Computed values

- rearranged, otherwise bare β-Si3N4(0001) slab with H adatoms at an areal density of 5.3 nm⁻², periodic surface cell, 1.50 nm² in area: r2SCAN+rVV10 (remark: a rebuilt layer, which a real surface needn't reach; from a provisional projection) mean ICOHP of the intact back bonds to Si before the modification (surface N bonded to 1 H of the added atoms) -10.50 eV, mean ICOHP of the intact back bonds to Si after the modification (surface N bonded to 1 H of the added atoms) -8.15 eV
- monoclinic HfO2 (P21/c, no. 14), defect pair of Ca incorporated on the Hf sublattice and S incorporated on the O sublattice, charge state +2, 3-fold coordinated O site, C1 symmetry: RPBE at r2SCAN's lattice mean distance from S to 2 O neighbours (for the defect's S) 1.678 Å